Computed values

formula & symmetry & case & functional & result \\
\hline
Y$_6$In$_2$GaP$_3$ & C2/m & +1% biaxial strain parallel to (010) & DFT (PBEsol) & minimum optical phonon frequency ω$_{min}$ at the Γ point (imaginary modes negative) 49.64 cm^-1 \\
Zn$_2$Al$_3$ & R$\bar{3}$m & - & DFT (PBEsol) & minimum optical phonon frequency ω$_{min}$ at the Γ point (imaginary modes negative) 66.56 cm^-1; phonon-limited basal-plane resistivity at 300 K 5.019 uOhm cm; 300 K lattice-scattering resistivity along c 4.748 uOhm cm; electron-phonon coupling constant λ 0.506; mean free path of electrons at 300 K 14.04 nm \\